Calculated properties

At the PET-MAD-S 1.6 (machine-learned potential) level, AlAs2B4Sb3 (Imm2, #44) shows a V/N of 18.0 A^3/atom.

According to MACE-MPA-0 (machine-learned potential), Ca2Ni (Pnma, #62) has a formation energy per atom of -0.14 eV per atom.

At the r²SCAN level, neutral V_Zr (site 1 of 2) in Lu4O12Zr3 (P-1, #2) (pure-element reservoirs, 38-atom supercell) (remark: doubtful: two programs disagree under PBEsol) shows a defect formation energy of 16.75 eV.

At the WC level, Sc_Sr in tetragonal perovskite HfO3Sr (site fraction 1/6) shows a total magnetization of the cell of 0.939 μ_B and a highest spin moment of any atom of 0.733 μ_B.

At the vdW-DF2 level, Mo2Pt5Rh2(100) surface (C2/m, #12) (film thickness 16.5 Å) shows a work function Φ of 5.42 eV.

According to PET-OMat-S (machine-learned potential), P substituting for N in H4MnAs3NS6 (R3) (1 in 4) has a substitution energy of 2.58 eV.

According to Stillinger-Weber (force field), Cd4Se5Zn (R3m, #160) has a wavenumber of the lowest-lying optical phonon at the Brillouin zone centre (negative if imaginary) of 37.88 1/cm.

According to r²SCAN, the (010) face of güggenite (Cu2MgO3) (film thickness 14.0 Å) has a work function Φ of 5.51 eV.

At the GGA-PBEsol level, SSb2W(110) surface (C2/m, #12) (film thickness 15.6 Å) shows a calculated E_g of 0.00 eV.

According to HSE, Au2NiSn4(001) surface (C2/m, #12) (film thickness 11.5 Å) has a density of states within about 0.2 eV of the Fermi energy of 0.342 states/eV per atom.

According to WC, Cl4IRb5(100) surface (I4/mmm, #139) (film thickness 9.6 Å) has an ionisation energy of 4.42 eV.

At the HSE level, neutral N_i in Cu8In3Sn (Cm, #8) (pure-element reservoirs, 36-atom supercell) (remark: doubtful: it includes the strain energy of another functional's geometry) shows a defect formation energy of 3.05 eV.